Simulation summary

rev-vdW-DF2 run on alpha-cristobalite SiO₂ (101) surface carrying 4.9 × 10¹⁴ single silanols/cm², band of the antisymmetric N-C stretch of CH2 bonded to C and N (mixed with the skeletal bend at CH2 bonded to two C; one mode per cell) at the reacting site after the step O-H* + SiMe3(NC4H8) → O-SiMe2(NC4H8)* + CH4, supercell cross-section 1.6 nm² (remark: such values missed their lab check in r2SCAN+rVV10; the product may have lower forms) finished: ν̃_harm = 1055 cm^-1